DFT results

LiLa2FeO6 (R-3, rhombohedral), Zr_La defect, sublattice concentration 1/8
functional: r2SCAN
remark: not the ground state; doubtful: the result may have an error that comes from the set-up or the analysis
mean dopant-site bond length (CN = 9): 2.454 Å